Compound	Space group	System	Functional	Remark	Result
scandium oxybromide (ScOBr)	-	neutral scandium-on-bromine antisite in a sheet, 24-atom simulation cell	HSE12	-	theoretical maximum gap around the Fermi energy 2.817 eV; theoretical energy separation between the highest filled and lowest empty states 0.523 eV; M_tot per cell 2 μB; highest spin magnetic moment among all atomic sites 0.798 μB
SrAuCuSi2	I-4m2	(100) surface, 4.2-Å-thick slab	r2SCAN+SOC	-	surface energy per unit area 1.0 J/m²
In7As5Sb2	Cm	neutral antimony vacancy (site 1 of 2), vs. pure elements, 42 atoms/cell	rev-vdW-DF2	doubtful: it includes the strain energy of another functional's geometry	energy of formation 0.8 eV
CoAuIn	P3m1	(11-20) surface, 6.7-Å-thick slab	DFT (r2SCAN)	-	work function φ 4.5 eV
TiSbP3	Pm	-	hybrid DFT (HSE06)	-	average volume per atom 19 Å3/atom
Ti2CoNi2Si4	P3m1	-	r2SCAN+rVV10	-	average volume per atom 14 Å3/atom
Sr2CaTaO6	P2_1/c	barium replacing calcium, substituted fraction x = 1/4	DFT (r2SCAN)	-	ΔE_sub 1.5 eV
YHfP2	R-3m	(11-20) surface, 7.6-Å-thick slab	WC	-	work function φ 3.5 eV
MgTiNi4	F-43m	neutral magnesium vacancy, vs. pure elements, 24 atoms/cell	DFT (LDA)	doubtful: it includes the strain energy of another functional's geometry	energy of formation 2.3 eV
cadmium metastannate (CdSnO3)	R3c	(11-20) surface, 5.5-Å-thick slab	HISS+SOC	doubtful: it includes the strain energy of another functional's geometry	surface energy per unit area 1.2 J/m²
Ni5Zn4In	P4/mmm	neutral nickel vacancy (site 3 of 3), vs. pure elements, 40 atoms/cell	PET-OMat-S (machine-learned potential)	-	energy of formation 0.5 eV
ScTl2BiS4	P2/m	neutral thallium vacancy (site 1 of 2), 32-atom simulation cell	DFT (r2SCAN)	-	average nearest-neighbor outward relaxation at the defect site 0.022 Å; largest displacement of a host atom 0.118 Å
Hf3S5Te	P31m	neutral hafnium vacancy, vs. pure elements, 54 atoms/cell	PET-OMat-S+D3(BJ) (machine-learned potential)	doubtful: the cell, or its vacuum, may be too small for this result	energy of formation 6.6 eV
Ag2GeS3	Cc	-	DFT-PBEsol	doubtful: the gap is so narrow that the bands may be inverted	orientationally averaged effective hole mass (harmonic average) 0.226 m_e
Hf4InTe8	R-3m	neutral native tellurium interstitial, 52-atom simulation cell	DFT (r2SCAN)	-	density of states N(E) averaged over approximately E_F ± 0.4 eV 0.334 states/eV per atom
In2AlPAs2	P-3m1	neutral arsenic vacancy, vs. pure elements, 24 atoms/cell	hybrid DFT (HSE06)	doubtful: it includes the strain energy of another functional's geometry	energy of formation 0.2 eV